DFT results

formula & space group & case & method & remark & smallest-magnitude principal component of the indium-115 hyperfine interaction [MHz] & A(¹¹⁵In) principal value (second largest in magnitude) [MHz] & A(¹¹⁵In) principal value (largest in magnitude) [MHz] \\
\hline
InGaZnO$_4$ & P2/m, #10 & complex of a magnesium atom occupying a zinc lattice site and a tungsten atom occupying an indium lattice site, Ga and Zn ordered in rows, charge +1, spin 1, on the In site with 6 O at a mean 2.19 Å, about C1 symmetry, nucleus: In with 6 O at 2.14 to 2.23 Å, 3.34 Å from the atom with the most spin & HSE06 & sensitive to the k-mesh; the isotropic part lacks core polarization & 229 & 230 & 238 \\
bixbyite In$_2$O$_3$ & Ia-3, #206 & complex of a magnesium atom occupying an indium lattice site and a titanium atom occupying an indium lattice site, charge +1, spin 1/2, on the In site with 6 O at a mean 2.18 Å and the In site with 6 O at a mean 2.19 Å, about C1 symmetry, nucleus: In with 6 O at 2.15 to 2.32 Å, 3.65 Å from the atom with the most spin & HSE06 & a lower, rearranged state exists; the isotropic part lacks core polarization & -20.3 & -20.5 & -22.8 \\